formula	space group	system	theory	remark	result
triclinic YPSe3S	P-1, No. 2	sulfur interstitial (S(i))	r2SCAN+rVV10 with HSE06 band edges	further charges may be stable	ZPL energy for electron capture by the +2 charge state 1.91 eV; relaxation energy for electron capture in charge state +2 0.65 eV; average vibrational quantum for electron capture by a centre of charge +2 22 meV; lower bound on the electron–phonon coupling strength (Huang–Rhys S) for electron capture at defect charge +2 29.4; configuration-coordinate crossing-point barrier for electron capture by the +2 charge state 0.60 eV; photoluminescence peak energy for radiative recombination of a conduction-band electron with the defect in charge state +2 1.25 eV
rhombohedral ZnPdF6(01-12) surface	R-3, No. 148	terminated by F over 2 F	DFT-r2SCAN	-	height of occupied surface states above the valence-band maximum (VBM) 0.18 eV; surface LUMO depth below the bulk conduction band minimum 0.19 eV; isotropic surface stress f (tensile positive) 0.6 N/m
triclinic ordered AgCd0.5Zn1.5GaS4	P1, No. 1	indium incorporated on the cadmium sublattice (In(Cd)), under the most favorable growth conditions for the defect	r2SCAN with HSE06 band edges	-	formation energy (charge +1, Fermi level at VBM) -1.15 eV; formation energy (charge -1, Fermi level at VBM) 3.78 eV
tetragonal ordered ZnSn0.5Si0.5P2(001) surface	I-4, No. 82	terminated by a half-occupied layer of P over ZnSi and, on the other side, terminated by a half-occupied layer of P over ZnSn	DFT-r2SCAN	-	mean specific surface energy 1.06 J/m2; height of occupied surface states above the valence-band maximum (VBM) 0.20 eV; surface LUMO depth below the bulk conduction band minimum 0.51 eV; azimuthally averaged mean surface stress (tensile > 0) 1.2 N/m